Computed values

Compound & Symmetry & System & Functional & Remark & Result \\
\hline
Ti3CN2 & Cmcm & - & PBEsol & - & bulk modulus B$_{0}$ 291 GPa \\
ordered GaP$_{0.125}$As$_{0.75}$Sb$_{0.125}$ & Pm & Bi replacing As (site 6 of 6), 1 in 12 & HSE06 & doubtful: it includes the strain energy of another functional's geometry & substitution energy E$_{sub}$ 1.24 eV \\
Mg9 Pd3 Sr1 & P-1 & - & PBEsol & - & cell parameter a 5.609 Å; b-axis lattice constant 7.349 Å; length of lattice vector c 7.504 Å \\
hafnium tungstate & P-3m1 & 2D sheet, 2 layers & HSE06+D3 & - & electron affinity 4.89 eV \\